When Ti2Se in P4/nmm is calculated with DFT (r2SCAN), the electron-phonon resistivity at 300 K is 48.1 micro-ohm cm.

We ran DFT (r2SCAN) on L12 NiAu3 and found that its electron-phonon resistivity at 300 K is 5.8 micro-ohm cm.

When TiRu in P4/mmm is calculated with DFT (r2SCAN), the electron-phonon resistivity at 300 K is 5.3 micro-ohm cm.

We ran DFT (r2SCAN) on Ti2Te in I4/mmm and found that its electron-phonon resistivity at 300 K is 21.0 micro-ohm cm.

When Ta2NbW3 in Cmmm is calculated with DFT (PBEsol), the electron-phonon resistivity at 300 K is 6.5 micro-ohm cm.

When TiW6Ga in Amm2 is calculated with DFT (r2SCAN), the electron-phonon resistivity at 300 K is 73.3 micro-ohm cm.

When PdCu4Sn in F-43m is calculated with DFT (PBEsol), the electron-phonon resistivity at 300 K is 18.8 micro-ohm cm.

When Ti4AlC2Se in P-6m2 (on the lattice of Ti4GaC2Se) is calculated with DFT (r2SCAN), the electron-phonon resistivity at 300 K is 16.8 micro-ohm cm.

We ran DFT (r2SCAN) on TaHfInC in P-3m1 (on the lattice of TaNbInC) and found that its electron-phonon resistivity at 300 K is 34.1 micro-ohm cm.

We ran DFT (PBEsol) on RuPt2 in I4/mmm and found that its electron-phonon resistivity at 300 K is 9.7 micro-ohm cm.

When AuCu in P-6m2 is calculated with DFT (PBEsol), the electron-phonon resistivity at 300 K is 3.9 micro-ohm cm. As measured, AuCu (Fm-3m) has a resistivity of 14 μΩ cm (atomically disordered).

When NbNiGe in P4/nmm is calculated with DFT (PBEsol), the electron-phonon resistivity at 300 K is 30.9 micro-ohm cm.